At the DFT-HSE06 level, the V_Ga–H_i pair in hexagonal GaN (charge -1, spin 1/2, about C1 symmetry, nucleus: Ga with 4 N at 1.94 to 1.95 Å, 4.74 Å from the atom with the most spin) (remark: rough, as it's sensitive to the k-mesh; the isotropic part lacks core polarization) shows an isotropic ⁶⁹Ga hyperfine coupling a of 5.24 MHz and an axial ⁶⁹Ga hyperfine coupling b (A∥ = a + 2b) of 1.74 MHz.